Computed values

Crystal & Symmetry & System & Theory & Result \\
\hline
Mg3V2O8 & Cmce & temperature: 600 & Boltzmann equation in r2SCAN & r²SCAN-calculated mean κph at 600 K 4.7 W/(m K); κ_lat along the lowest-conductivity axis (T = 600 K, BTE, r²SCAN) 4.26 W/(m K); max/min LTC anisotropy at 600 K (DFT-r2SCAN + BTE) 1.22; mean relative phonon linewidth at 600 K (BTE, r2SCAN) 3.4 %; relative coherence contribution to the lattice thermal conductivity at 600 K (BTE, r2SCAN) 18 % \\
geikielite (MgTiO₃) & R3̄ & - & Boltzmann equation in r2SCAN & r²SCAN-calculated mean κph at 600 K 5.9 W/(m K) \\
BeTiO₃ & R3c & temperature: 600 & Boltzmann equation in r2SCAN & r²SCAN-calculated mean κph at 600 K 4 W/(m K) \\
MgBe₂V₂O₈ & P3̄ & temperature: 600 & Boltzmann equation in r2SCAN & r²SCAN-calculated mean κph at 600 K 6.2 W/(m K); κ_lat along the lowest-conductivity axis (T = 600 K, BTE, r²SCAN) 5.14 W/(m K); max/min LTC anisotropy at 600 K (DFT-r2SCAN + BTE) 1.31; mean relative phonon linewidth at 600 K (BTE, r2SCAN) 2.8 %; relative coherence contribution to the lattice thermal conductivity at 600 K (BTE, r2SCAN) 9 % \\
YVO₄ & I4₁/amd & temperature: 600 & Boltzmann equation in r2SCAN & r²SCAN-calculated mean κph at 600 K 4.6 W/(m K); κ_lat along the lowest-conductivity axis (T = 600 K, BTE, r²SCAN) 4.04 W/(m K); max/min LTC anisotropy at 600 K (DFT-r2SCAN + BTE) 1.41; mean relative phonon linewidth at 600 K (BTE, r2SCAN) 4.0 %; relative coherence contribution to the lattice thermal conductivity at 600 K (BTE, r2SCAN) 13 % \\